## Hf<sub>2</sub>Nb<sub>9</sub>Tc intermetallic (No. 25)
DFT-PBEsol results
logarithmic mean energy of the phonons that couple, with spin-orbit coupling: 13.8 meV
London penetration depth without defects, with spin-orbit coupling: 54 nm
coherence length without defects, with spin-orbit coupling: 17 nm
spread of the superconducting gap over the Fermi surface, with spin-orbit coupling: 25 %
product of λ and the phonons' mean square energy, with spin-orbit coupling: 317 meV²

## TaPdPt<sub>2</sub> intermetallic (No. 139)
DFT-PBEsol results
logarithmic mean energy of the phonons that couple, with spin-orbit coupling: 15.3 meV
product of λ and the phonons' mean square energy, with spin-orbit coupling: 50 meV²

## LaBi<sub>2</sub> intermetallic (No. 12)
DFT-PBEsol results
logarithmic mean energy of the phonons that couple, with spin-orbit coupling: 8.0 meV
London penetration depth without defects, with spin-orbit coupling: 61 nm
coherence length without defects, with spin-orbit coupling: 4412 nm
product of λ and the phonons' mean square energy, with spin-orbit coupling: 35 meV²